DFT results

the gas-phase dissociative ionization e⁻ + SiMe2(OEt) → SiMe2⁺ + OEt + 2 e⁻ was studied in r2SCAN-D4//ωB97X-D3(BJ) (remark: not checked against measurements; a structure keeps a stray imaginary mode), where its minimum energy thermochemically required for the reaction at 0 K equals 11.31 eV.
The removal of one surface atom as SiF4(g) on rearranged form of amorphous SiO2 with free OH, after adsorbing 4.1 HF per nm² (1.45 nm² cell) was studied in HSE06//r2SCAN+rVV10 (remark: not checked against measurements; a rebuilt layer, which a real surface needn't reach; an upper bound; one patch of a glass that a learned potential made), where its E_removal (easiest site found, any ligands from the surface) equals 7.55 eV.
formation of cyclo[CCCH2CH2CCHCHCH2]* and H* from cyclo[CCCH2CH2CHCHCHCH2]* on the Rh(211) facet was studied in r2SCAN+rVV10//rev-vdW-DF2 (remark: not checked against measurements; the slab's lower magnetic state isn't used), where its energy of reaction with all species adsorbed separately equals 0.26 eV.
Within ωB97M-V//r2SCAN+rVV10, the etch reaction 1/2 Al2O3(s) + 3 CH3COOH(g) → Al(CH3COO)3(g) + 1.5 H2O(g) of bulk Al2O3 (space group R-3c) (remark: only r2SCAN+rVV10 has a lab check's verdict) is found to have a ΔE_rxn per atom removed (overall reaction) of 0.55 eV.
Within PBE0-D3(BJ)//ωB97X-D3(BJ), gaseous MoCpH⁻ (sextet, anion of: (cyclopentadienyl)hydridomolybdenum) is found to have a sextet-to-doublet electronic energy change of 0.39 eV and a ΔE_el(sextet → quartet) of 0.44 eV.
Aniline adsorbed on aminated monoclinic HfO2(001) surface with 3.8 NH2 and 3.8 OH groups per nm² (all in bridging sites) (A = 1.06 nm², P = 10 Pa) was studied in transition-state theory on HSE06-D3(BJ)//r2SCAN+rVV10 (remark: not checked against measurements; the slab has a lower form), where its log10 of the equilibrium fractional coverage by the intact molecule at 250 °C, ignoring reactions equals -4.1.
Within DFT-r2SCAN, an O atom (neighbours Ga at 1.89 Å (which has 4 O), Ga at 1.89 Å (3 O), Ga at 1.90 Å (4 O); 3.35 Å from the defect) at an O vacancy holding one H (charge 0; as H on metal; the missing O was bonded to 3 Ga; nearest metals Ga at 1.7 Å, Ga at 1.9 Å, Ga at 2.1 Å, Ga at 3.4 Å and Ga at 3.5 Å) in amorphous Ga-Zn oxide (Ga:Zn = 5:1) (remark: a learned potential made the glass; it may ionize in a larger cell; this form is never the stable one in HSE06) is found to have a local s spin magnetization inside the PAW sphere of 0.007 electrons and a p-electron spin moment of the atom within its PAW sphere of 0.024 electrons.
The reaction GeH3* + H* → GeH2* + H2(g) (elimination from an adsorbed fragment; the group's H leaves with the other site's H, and its Ge atom bonds to that site) at two neighbouring rebonded atoms at a step's foot (Si-GeH3 and Si-H) on Si(001)-(2×1) with SB steps having rebonded edges and H passivation away from the reaction site (in-plane supercell area 4.73 nm²) was studied in r2SCAN+rVV10, where its ZPE contribution to the activation energy equals -0.11 eV and its change in zero-point energy on reaction to the separated products equals -0.15 eV.
Within harmonic transition-state theory on optB88-vdW//rev-vdW-DF2, the reaction NH2NH* → NHNH* + H* on Ru(0001) precovered with 9.8 F per nm² (1.02 nm² cell) (remark: the same calculation in rev-vdW-DF2 missed its lab check on clean surfaces' barriers) is found to have a log10 of the forward rate constant in s⁻¹ at 200 °C of -5.9, a log10 of the forward rate constant in s⁻¹ at 300 °C of -2.4, a log10 of the forward rate constant in s⁻¹ at 400 °C of 0.1 and a lg(k_rev/s⁻¹) at 300 °C, site-normalised, unit coverages of 4.8.
The reaction Mo(NMe2)4 → Mo(NMe2)3* + NMe2* (Mo(NMe2)4 = tetrakis(dimethylamido)molybdenum) on clean molybdenum (110) surface (in-plane cell area 1.12 nm²) was studied in RPBE//r2SCAN+rVV10 (remark: r2SCAN+rVV10 missed its lab check on barriers; a higher saddle may lie on the way; other bonds change too; the adsorbed molecule has a nearly broken bond), where its E_TS − E_IS, with the adsorbed state as initial state (IS) equals -0.05 eV.
polar orthorhombic (space group No. 29) HfO2 co-substituted with Y (3.12% of cation sites) and Sc (3.12% of cation sites) plus compensating O-site vacancies (1.56% of O sites) (zero stress, one Hf30YScO63 special quasirandom structure (SQS)) was studied in DFT (LDA) (remark: not checked against measurements), where its a-axis lattice constant equals 5.184 Å, its b equals 4.987 Å and its c equals 5.019 Å.
Within ωB97X-D3(BJ), the gas-phase oxidative addition RhCp(CO) + SiH2Cl2 → Rh(SiH2Cl)CpCl(CO) is found to have a q_Hirshfeld(Rh) in the first reactant of 0.22 e, a length of the silicon–chlorine bond that reacts in the second reactant of 2.04 Å, a MBO of the reacting Si–Cl bond in reactant 2 of 1.18 and a Hirshfeld charge at the Si center of the second reactant of 0.35 e.
Within transition-state theory on r2SCAN+rVV10, the reaction H2 → H* + H* on clean iridium (111) surface (A = 1.02 nm², P = 10 Pa) (remark: this method missed its lab check on barriers; assumes that the H is carried off; no saddle was found) is found to have a log10(net TOF / s⁻¹) at 150 °C, without competing reactions of 5.3, a log10(net TOF / s⁻¹) at 250 °C, without competing reactions of 5.2, a log10(net TOF / s⁻¹) at 350 °C, without competing reactions of 5.2 and a log10(net TOF / s⁻¹) at 450 °C, without competing reactions of 5.1.
Within DFT (LDA), wurtzite GaN with 16.7% Lu on the cation sublattice (zero stress, one Ga40Lu8N48 special quasirandom structure (SQS)) (remark: the same calculation in r2SCAN+rVV10 missed its lab check) is found to have an in-plane optical dielectric constant (perpendicular to c) of 5.99 and an extraordinary component of the high-frequency dielectric tensor, E ∥ c of 6.14.
Within DFT-r2SCAN, an In atom (bonded to 7 O; to 6 O without the defect; 2.74 Å from the defect) at interstitial H (charge -1; as a hydroxyl; nearest metals In at 2.5 Å, Zn at 2.6 Å, In at 2.7 Å, In at 2.9 Å and In at 2.9 Å) in amorphous oxide of In and Zn in the atomic ratio 2:1 (remark: not checked against measurements; a learned potential made the glass; it may ionize in a larger cell; metals trap two of the electrons, and in HSE06 such forms are almost never as stable as charge +1; includes a lasting rearrangement of the glass; without the cell's charged background, about 0.2 eV higher per unit of positive charge; with the core hole its sign may differ) is found to have an initial-state In 1s core-level binding energy shift relative to the In average in the defect-free film of 0.19 eV and an In 1s binding energy shift without final-state effects, relative to the same atom in the absence of the defect of -0.20 eV.
Within RPBE//rev-vdW-DF2, cleavage of chlorine from surface-bound SiCl2F, with SiClF and Cl both staying adsorbed, on NiSi2(111) terminated by silicon is found to have an activation energy from the adsorbed reactant of 0.98 eV.